{"compound": "Mo", "space_group": "Im-3m", "system": "unsupported (100) film with a thickness of 1.1 nm, made, slab of 7 atomic layers, ordered F adlayer (10.1 atoms/nm²) on the top surface", "method": "RPBE on rescaled r²SCAN geometries", "remark": "not checked against measurements", "surface binding energy per adsorbed F atom with respect to ½ F2 (negative if favourable, not ZPE-corrected) [eV]": -4.02}
{"compound": "gas-phase reaction Ni(Me-amd)2 + H2O → Ni(OH)(Me-amd) + HMe-amd", "system": "Me-amd: N,N'-dimethylacetamidinato", "method": "transition-state theory on ωB97M-V//PBE0-D3(BJ)", "remark": "not checked against measurements; the saddle lies below the separated products; unsure, as CCSD(T) disagrees; spin-contaminated; the products need a change of spin; the barrier from the reactants' complex may be much higher", "log10 of the pseudo-first-order rate coefficient (s⁻¹) at 200 °C under 100 Pa of the co-reactant": -0.1, "log10 of the pseudo-first-order rate coefficient (s⁻¹) at 300 °C under 100 Pa of the co-reactant": 0.4, "log10 of the pseudo-first-order rate coefficient (s⁻¹) at 400 °C under 100 Pa of the co-reactant": 0.8}
{"compound": "alpha-Al2O3", "space_group": "R-3c", "system": "vacancy of Al next to interstitial H, in its lowest form at each charge", "method": "r2SCAN", "remark": "not checked against measurements", "lowest principal value of the defect elastic dipole, q = -2, Fermi energy at the valence-band maximum (expansion positive) [eV]": -1.8, "elastic dipole tensor, middle principal component, q = -2, EF at VBM, positive if the defect expands the lattice [eV]": 9.0, "largest principal value of the elastic dipole tensor in charge state -2 with the Fermi level at the VBM (positive for lattice expansion) [eV]": 13.2}
{"compound": "amorphous SiC:H with a hydrogen content of 42 at.% (simulation cell Si40C44H60)", "system": "one H2O molecule, one amorphous cell, at the diffusion path's bottleneck, nearest atom 1.4 Å from its center in the gas-free matrix, minimum penetrant–matrix distance H–H 1.45 Å", "method": "PBE0-D3(BJ) on r²SCAN+rVV10 geometries", "remark": "not checked against measurements; the glass is a bond-switching model", "permeation barrier (highest point on the lowest-barrier path through the glass, relative to the free gas) [eV]": 0.37, "Ea for diffusion (highest transition state on the easiest route through the glass vs. the most stable site) [eV]": 0.75}
{"compound": "H-saturated Ge(100)-2×1 (two H per dimer, one on each Ge)", "system": "band of the N-C stretch of CH2 bonded to C and N (mixed with the N-C stretch of CH3 bonded to N; skeletal bend at Hf bonded to Ge and three N; one mode per cell) at the reacting site after the step Ge-H* + Hf(NEtMe)4 → Ge-Hf(NEtMe)3* + HNEtMe, computational cell 1.3 nm² in area", "method": "rev-vdW-DF2", "remark": "the product may have lower forms", "band position (harmonic approximation) [cm^-1]": 1147}
{"compound": "Pd2Si", "space_group": "P-62m", "system": "site-exchange disorder, chemical long-range order 0.90 on a scale from 0 for random to 1 for ordered, stationary atoms, mean over directions", "method": "LDA + Kubo-Greenwood on PBEsol geometries", "remark": "not checked against measurements; part may come from the host's own distortion; a cell changed shape, which a film might not allow", "electrical resistivity in the T → 0 limit [μΩ·cm]": 93.4}
{"compound": "Re(0001) with 8.6 F per nm² on its terrace", "system": "etch step *ReF3 + *F → ReF4(g) (the Re is an adatom, and takes F from the terrace), 1.05 nm² cell", "method": "r²SCAN+rVV10", "remark": "the open-shell product is less sure", "ΔZPE of reaction with the products at infinite separation [eV]": -0.02}
{"compound": "the gas-phase dissociative electron attachment e⁻ + AlCl(SH) → AlCl⁻ + SH", "method": "ωB97M-V//ωB97X-D3(BJ)", "remark": "not checked against measurements", "thermochemical threshold at 0 K [eV]": 1.83}
{"compound": "SiHCl surface species on an WSi2(112) slab (tetragonal, Si-terminated)", "method": "r²SCAN+rVV10//rev-vdW-DF2", "remark": "the same calculation in rev-vdW-DF2 missed its lab check", "formation energy (gas-phase references: SiH4, HCl, H2) [eV]": -1.64}
{"compound": "wurtzite AlN with Be on 25% of the cation sites and Si on 25% of the cation sites", "system": "stress-free, one quasi-random Al24Be12Si12N48 cell", "method": "HSE06", "vL along c at constant D [km/s]": 11.43}
{"compound": "O vacancy in amorphous HfO2 stack with TaN(001) electrodes and 4.8 extra O per nm²", "system": "site in the amorphous HfO2 film with 3 Hf bonds, 4.1 Å from the electrode's outermost plane at interface 1, 8.0×10¹³ cm⁻²", "method": "LAK", "remark": "one site in one model", "Bader electrons gained by the electrode from the defect": 1.04}
{"compound": "unsupported 6-cation-layer (001) slab cleaved from ferroelectric o-HfO2 (Pca21)", "system": "polar axis c, 1×2 cell, with 2 × (OH⁻ added on the positive face and H⁺ added on the negative face), doped with 1 Y for Hf and 1 interstitial H per 52 Å² cell, dopants in the outermost cation layer at the polarization's negative face", "method": "PBEsol on r²SCAN+rVV10 geometries", "remark": "not checked against measurements; sensitive to the arrangement of H", "ΔE_vac(doped) − ΔE_vac(undoped) with ΔE_vac taken as positive minus negative polar face [eV]": 0.16}
{"compound": "ZnO(0001) (wurtzite, hydroxylated, 5.6 bridging OH/nm²)", "system": "Ga atom (in C2H6GaO; bonded to O and C, and to 2 O of the surface) of the adsorbed product of the step O-GaEt2* + H2O → O-GaEt(OH)* + C2H6 (earlier: GaEt3 binds at O-H and loses Et as C2H6), adsorbate coverage of 0.92 per nm²", "method": "PBEsol ΔSCF on r²SCAN+rVV10 geometries", "remark": "its lab check passed, but had no case like this; the slab has an unscreened polarization field; the slab's own field lowers the top's lines by roughly 0.2 eV against the substrate's; its calibration, in a metal, may not carry over; the product may have lower forms", "Ga 2p3/2 core ionization energy (relative to the vacuum level of the surface with no adsorbate, calibrated using one experimental peak) [eV]": 1120.08}
{"compound": "dissociation of adsorbed Al(CH3)3I into Al(CH3)3* and I* on Al-terminated Al3Ti(110)", "method": "harmonic transition-state theory on optB88-vdW//rev-vdW-DF2", "remark": "the same calculation in rev-vdW-DF2 missed its lab check on barriers; only an estimate, as no saddle converged", "log10 of the forward rate constant in s⁻¹ at 200 °C": 11.9, "log10 of the forward rate constant in s⁻¹ at 300 °C": 12.3, "log10 of the forward rate constant in s⁻¹ at 400 °C": 12.5, "log10(k_rev/s⁻¹) at 300 °C, per site at unit coverages": 11.1}
{"compound": "HfO2 (amorphous, bare surface)", "system": "MoCl5 adsorbed on a full inhibitor layer of (dimethylamino)trimethylsilane (bound by SiMe3(NMe2) → SiC3H9* + C2H6N*; 0.8 per nm²), 1.19 nm² of surface per supercell", "method": "optB88-vdW//r²SCAN+rVV10", "remark": "not checked against measurements; includes a rearrangement of the surface; one patch of a glass that a learned potential made", "molecular ΔE_ads (negative for binding) [eV]": -3.02}
{"compound": "a-InGaZnO4 at a low density of 5.24 g/cm³", "system": "O atom (bonded to 1 In and 2 Ga at 1.83 to 2.28 Å), no defects, quench #7", "method": "r²SCAN with semicore states", "remark": "such values missed their lab check; a learned potential made the glass", "¹⁷O quadrupolar coupling constant C_Q [MHz]": -4.45}